TiWGe2Si2 (space group F222) was studied in r2SCAN+SOC, where its volume equals 15 Å³ per atom. tetragonal Cu2SnGeP4 (space group I-4) was studied in MACE-MPA-0 (machine-learned potential), where its bulk modulus equals 65 GPa. In experiments on unstrained NiPSe3 (C2/m), the optical gap is 1.2 eV. monoclinic NiPSe3 (space group C2/m) (+2.4% biaxial strain in the (001) plane) was studied in HSE12s (remark: not the ground state), where its calculated band gap equals 2.1 eV. LaRh2Si2N (space group I4/mmm) was studied in DFT-PBEsol, where its resistivity times mean free path, ρλ (in the basal plane) equals 14.96 10⁻¹⁶ Ω m², its resistivity times mean free path, ρλ (along c) equals 15.33 10⁻¹⁶ Ω m², its Poisson's ratio (Hill average) equals 0.308, its longitudinal speed of sound in a polycrystal equals 6.218 km/s, its transverse speed of sound in a polycrystal equals 3.273 km/s and its elastic Debye temperature equals 435.9 K.